Simulation summary

MoCo₄Al₅ (P4/mmm), (100) in-plane biaxial strain of -1%; MACE-MPA-0 (machine-learned potential); energy relative to the unstrained structure 1.879 meV per atom; average in-plane stress (σ_xx + σ_yy)/2 (tensile > 0) -2.437 GPa
L12 Ni₃Al, (001) in-plane biaxial strain of -2%; EAM (force field); energy relative to the unstrained structure 4.627 meV per atom; average in-plane stress (σ_xx + σ_yy)/2 (tensile > 0) -3.174 GPa